optB88-vdW gives Y6GaSn2(10-10) surface (space group P-62m) (21.3 Å film) a density of states within about 0.2 eV of the Fermi level of 1.559 states/eV per atom.
r2SCAN predicts that a neutral O vacancy (site 5 of 8) in LiV3O8 (space group P21/m) (48-atom cell) has a mean outward shift of the defect site's first shell of neighbours of 0.389 Å and a largest shift of a host atom of 0.419 Å.
PBEsol predicts that the (10-10) surface of ScAuIn (space group P63/mmc) (16.5 Å film) has a work function of 3.16 eV.
PBEsol gives Fe13In3 (space group Amm2) a density of states within about 0.4 eV of the Fermi level of 0.791 states/eV per atom, a spin polarisation near the Fermi level of -24.88 % and a largest spin moment on one atom of 2.530 μB.
HSE06 predicts that Fe7Ir (space group I4/mmm) has a net magnetic moment of 2.64 μB/atom.
rVV10 predicts that a two-dimensional crystal of InSbSe3 (space group Cmc21) (1 layer) has a hole mass (harmonic mean over directions) of 0.364 m_e.
r2SCAN gives In2Ga2SnO8 (space group C2/m) a lattice constant a of 11.66 Å, a lattice constant b of 3.165 Å and a lattice constant c of 10.19 Å.
HSE06 gives the (100) surface of InGaSSe (space group Pmn21) (9.7 Å film) a calculated smallest direct gap of 1.846 eV.